Computed values

crystal, space group, theory, remark, mixing energy relative to YMoN3 and LaMoN3 in the P21/m structure [meV/atom]
LaYMo2N6, Pm, DFT-PBEsol, doubtful: the cell and its end members may not have kept one structure, 16.90